* CaFeO₂ in P-42₁m, Mgᵢ: r2SCAN+U insertion voltage V_ins (one Mg atom added) -1.64 V, volume change on inserting one Mg atom 26.1 Å^3, net cell magnetic moment change ΔM for one added Mg atom 2 μ_B
* Ba₃Bi₂RuO₉ in P-1, bands: r2scan, kelvin: 600: r2SCAN+DMFT on the frontier bands at 600 K instantaneous local magnetic moment along one axis from DMFT on the frontier bands 2.99 μ_B
* Cs2AgScBr6 in Fm-3m: HSEsol theoretical minimum direct band gap 4.31 eV, ρ_calc 4.61 g/cc, E_hull (compound itself excluded from the hull) 4 meV/atom
* AgGa₅Se₄S₄ in P-42m: r2SCAN magnetic moment per atom 0.00 μB per atom